- second transition state in the aqueous cleavage of the Si-C bond of Si(OH)F2-CH2SiH3 (a cluster model of SiC or SiCO) by F⁻ with NH4⁺, 3 further explicit waters, etchant at 1 mol/L, its parts already together, associative path; at this point: Si-O forms, Si-C breaks and H transfer: ωB97M-V/SMD//B3LYP-D4 WBI(Si–C_leaving) 0.34, IAO net charge q(Si) of the central atom 1.94 e, IAO charge on the leaving C -1.10 e, forming-bond Si–O Wiberg index 0.42
- second transition state in the aqueous cleavage of the Si-C bond of Si(OH)2F-CH2SiH3 (a cluster model of SiC or SiCO) by NH2O⁻, 3 further explicit waters, etchant at 1 mol/L, associative path; at this point: Si-O forms: ωB97M-V/SMD//B3LYP-D4 WBI(Si–C_leaving) 0.67, IAO net charge q(Si) of the central atom 1.77 e, IAO charge on the leaving C -1.11 e, forming-bond Si–O Wiberg index 0.24